Q: What does ωB97X-D3(BJ) give for gaseous SnCl(NH2)2⁻ (singlet, anion of: diamidochlorotin)?
A: The Sn–Cl interatomic distance is 2.574 Å, the Sn–N distance (center to ligand) is 2.097 Å, the Cl-Sn-N bond angle is 95 ° and the ∠N–Sn–N is 92 °.